Calculated properties

At the DFT (r2SCAN) level, a largely disordered Be3Sc/a-HfSiO4 stack (remark: a learned potential made the glass; this method failed its lab check) shows an effective work function of 3.596 eV.
At the HSE06 + SOC level, the junction between SiGe (Ge fraction 0.90625) and MgSSe (Se fraction 0.5), strained to Ge (110) shows a hole barrier from the first layer into the second of 2.692 eV, a calculated first layer's gap of 0.749 eV and a calculated second layer's gap of 3.842 eV.
According to r²SCAN+rVV10 with HSE06 band edges, Pm-3m MgAu(110) on P-4m2 InGaP2(112) [zincblende (110)] (remark: this method failed a lab check: a barrier's change between two metals on one substrate) has an electron barrier of 0.82 eV and a hole barrier of 0.96 eV.
According to DFT (r2SCAN), a-Ta0.9Al0.1O2.4 on top of ML WSe2 (remark: a learned potential made the glass; this method failed its lab check) has an insulator density of 6.533 g/cm³ and an insulator's optical permittivity of 3.785.
According to HSE06 + SOC, Ge0.9375Sn0.0625/In0.375Al0.625P0.8125Sb0.1875 on GaAs(110) (remark: this method failed a lab check: barrier for electrons) has an electron barrier from the first layer into the second of 0.103 eV.
According to r²SCAN with hybrid band edges, amorphous Zn0.6Al0.4O1.2 on GaN (remark: a learned potential made the glass; this method failed a lab check: barrier for electrons) has an electron barrier of 0.53 eV.
At the DFT (r2SCAN) level, a V2AlC/ZnO(000-1) Schottky contact shows an interface energy of -3.53 J/m².
According to r²SCAN+rVV10, a Pd2B(010) [Pnnm]/YScO3(001) [Pnma] junction has a shortest distance across of 2.14 Å and an interface dipole of 0.57 eV.
According to r²SCAN+rVV10, a LaOBr(001) [P4/nmm]/Mo(100) [Im-3m] junction (remark: carriers leaked into the film; this method missed its lab check) has an electronic permittivity of the film along the normal of 4.27.
According to r²SCAN+rVV10, I4/mmm CsAuCl3(001) on P-31m BaSb2O6(10-12) has a work of separation of 0.31 J/m², a shortest distance across of 2.65 Å and an interface dipole of -0.88 eV.
At the r²SCAN with HSE06 band edges level, a TiNi2Ga/GaSb(001) Schottky contact (remark: this method failed its lab check) shows an electron barrier of 0.38 eV and a hole barrier of 0.16 eV.
According to r²SCAN+rVV10, an YSi2(11-20) [P6/mmm]/Mg3Sb2(10-11) [P-3m1] junction (remark: this method failed a lab check: work of separation) has a work of separation of 0.76 J/m².
According to DFT (r2SCAN), Ga3La on amorphous Al2O3 (remark: a learned potential made the glass; this method failed a lab check: effective work function on HfO₂) has an effective work function of 3.381 eV.
According to r²SCAN with HSE06 band edges, crystalline ZrN on amorphous HfO2 with 4.5 O/nm² between them (remark: a learned potential made the glass; doubtful) has a hole barrier of 3.828 eV.
According to r²SCAN+rVV10 with HSE06 band edges, Ti3Al(10-10) [P63/mmc] on top of As2SO6(001) [P21212] (remark: this method failed a lab check: a barrier's change between two metals on one substrate) has an electron barrier of 3.38 eV and a hole barrier of 2.34 eV.
According to DFT (r2SCAN), a-Si0.8La0.2O1.9 on top of GaN (remark: a learned potential made the glass) has an insulator density of 3.149 g/cm³ and an insulator's optical permittivity of 2.517.